Simulation summary

With DFT-PBEsol, we obtain for the band of the symmetric C-H stretch of CH3 bonded to C (mixed with the symmetric C-H stretch of CH2 bonded to two C; one mode per cell) at the reacting site after the step N-H* + Si(nPr)Cl3 → N-Si(nPr)Cl2* + HCl on β-Si3N4(0001) with 6.0 NH2 and 6.0 NH per nm² (1.5 nm² cell) (remark: the product may have lower forms) an average length of the stretching bonds of 1.104 angstrom.
Calculations on the band of the O-H stretch of OH bonded to Hf and Si (one mode per cell) at the reacting site before the step Hf-O-H* + SiH3(NiPr2) → Hf-O-SiH3* + HNiPr2 (earlier: HfCl4 binds at O-H and loses Cl as HCl, then H2O replaces the grafted group's Cl with OH, releasing HCl (three times)) on OH-terminated α-cristobalite SiO$_2$(101) with 4.9 single Si-OH groups per nm² (1.6 nm² surface cell) with r2SCAN+rVV10 yield an average length of the stretching bonds of 0.969 angstrom and a bond-projected interatomic force constant in Cartesian coordinates of 46.2 eV/Å².
Calculations on the band of the Si-Cl stretch of Cl bonded to Si (one mode per cell) at the reacting site after the step SiH3Cl(g) → SiH2Cl* + H* (at the two atoms of one dimer (bare Si and bare Si)) on (2×1) reconstruction of clean Si(001) (2.4 nm² surface cell) with rev-vdW-DF2 (remark: the product may have lower forms) yield an average length of the stretching bonds of 2.094 angstrom.